First-principles data

Compound & System & Functional & Remark & Result \\
\hline
La on Ru's site in a stack of amorphous SiO2 between Ru(0001) electrodes with 1.1 more O per nm² & 1.2 Å from the electrode's outer plane at interface 1, at a site bonded to 1 O + 9 Ru, 10.5×10¹³ per cm² & HSE & one site in one model; the defect moves or rebonds away from this site; another form of the defect shifts it differently; run without spin; only its sign was checked against measurements & shift of the electron barrier (positive if the effective work function rises) -0.69 eV \\
monoclinic HfO$_{2}$ & Hf vacancy complexed with interstitial H, charge -3, atom: O with 1 H at 0.99 Å and 2 Hf at 2.07 to 2.15 Å, 1.0 Å from the defect & PBEsol ΔSCF on r2SCAN geometries & such values missed their lab check & core-level O 1s binding-energy shift (relative to the same site in the perfect crystal) 0.41 eV; core-level O 1s binding-energy shift (relative to the mean over O's sites in the perfect crystal) 0.18 eV \\
ZrO$_{2}$ in the polar orthorhombic Pca2_1 structure with Al replacing 6.25% of the cations and O vacancies on 1.56% (compensating) and 3.12% (uncompensated) of the O sites & stress-free, one quasi-random Zr30Al2O61 cell & r2SCAN+rVV10 & not checked against measurements & Hill bulk modulus 203 GPa; Hill shear modulus 90 GPa \\
a-In-Ga-O (cation ratio In:Ga = 1:1) & Ga atom (bonded to 4 O; 3.07 Å from the defect) at an O vacancy (charge +2; the missing O was bonded to 2 In and 1 Ga; nearest metals In at 2.2 Å, In at 2.4 Å, Ga at 2.8 Å, Ga at 3.1 Å and Ga at 3.4 Å) & LAK on r2SCAN geometries & such values missed their lab check; a learned potential made the glass; includes a lasting rearrangement of the glass & quadrupole coupling C_Q of ⁷¹Ga 17.2 MHz \\